Within hybrid DFT (HSE06), MgZn₂Te₃ (Imm2) is found to have a calculated bandgap of 2.50 eV. Within hybrid DFT (HSE06), La₃YO₆ (R3̄) is found to have a calculated bandgap of 5.41 eV. Within DFT (r2SCAN), HgZnO2 (R-3m) is found to have a calculated bandgap of 1.06 eV. PrAsO₃ (P2₁/c) was studied in r2SCAN+rVV10 (remark: 4f levels left out), where its calculated bandgap equals 3.51 eV. Within B3LYP, La₁₆Bi₁₅ScO₄₈ (R3) is found to have a calculated bandgap of 4.79 eV. Within DD-r2SCANH with spin-orbit coupling, AgNb₃O₈ (Ibam) is found to have a calculated bandgap of 3.15 eV. Ba3In4Bi4 (Immm) was studied in r2SCANh, where its calculated bandgap equals 0.00 eV. In6ReO12 (R-3) was studied in hybrid DFT (HSE06), where its calculated bandgap equals 1.52 eV. Within hybrid DFT (HSE06), CdIn₄Sb₄Se (R3m) (remark: without spin-orbit coupling) is found to have a calculated bandgap of 0.30 eV. Within G0W0 with spin-orbit coupling, Ca₄Sb₂Te (I4̄2d) is found to have a calculated bandgap of 2.15 eV. Hg₂BeTe₃ (Cc) was studied in hybrid DFT (HSE06), where its calculated bandgap equals 1.17 eV. NaGeSbTe₃ (P3m1) was studied in hybrid DFT (HSE06), where its calculated bandgap equals 1.15 eV. MnGe₂O₆ (P4₂/mnm) was studied in hybrid DFT (HSE06), where its calculated bandgap equals 3.06 eV. Ti8Hg4CN3 (P-3m1) was studied in DFT (r2SCAN), where its calculated bandgap equals 0.00 eV. Within r2SCANh, orthorhombic ZnSb (Pbca) is found to have a calculated bandgap of 0.73 eV. In experiments on it, the band gap is 0.56 eV. Ga2Ge2O7 (C2/c) was studied in hybrid DFT (HSE06), where its calculated bandgap equals 4.71 eV. Within QSGW, MgGa₂GeN₄ (I4̄2m) is found to have a calculated bandgap of 4.57 eV. NiAu(CN)₄ (Cmcm) was studied in hybrid DFT (HSE06), where its calculated bandgap equals 2.60 eV. In₂Se₂S (Cc) was studied in DFT (r2SCAN), where its calculated bandgap equals 1.45 eV. Sc₅Te₂ (Cmcm) was studied in DFT-PBEsol, where its calculated bandgap equals 0.00 eV. CaAlSiN₃ (P2₁) was studied in hybrid DFT (HSE06), where its calculated bandgap equals 4.75 eV. Experimentally, CaAlSiN3 (orthorhombic, Cmc21) has a band gap of 4.91 eV. Within hybrid DFT (HSE06), K₃Ag₃As₂ (R3̄m) is found to have a calculated bandgap of 1.82 eV. Within r2SCAN-L, PaCu₂Ga₂ (I4/mmm) is found to have a calculated bandgap of 0.00 eV. TaVO₅ (P4/n) was studied in hybrid DFT (HSE06), where its calculated bandgap equals 3.32 eV. Within r2SCAN+U, Al₇W₈TcO₃₂ (Cm) is found to have a calculated bandgap of 0.70 eV. Within hybrid DFT (HSE06), Sr₄LaO(BO₃)₃ (Cm) is found to have a calculated bandgap of 5.78 eV. Li₃Cd₂SbO₆ (C2/m) was studied in hybrid DFT (HSE06), where its calculated bandgap equals 3.47 eV. Within hybrid DFT (HSE06), SnW₁₇Se₃₆ (P6̄m2) is found to have a calculated bandgap of 0.55 eV. HgCd₇Zn₈Se₈S₈ (P1) was studied in DFT (r2SCAN), where its calculated bandgap equals 0.99 eV. Within hybrid DFT (HSE06), SbSe₂ (C2/m) is found to have a calculated bandgap of 1.18 eV. FeIr₅ (C2/m) was studied in revTPSS, where its calculated bandgap equals 0.00 eV. Within hybrid DFT (HSE06), PbSc₃N₂ (P6₃/mmc) is found to have a calculated bandgap of 0.00 eV.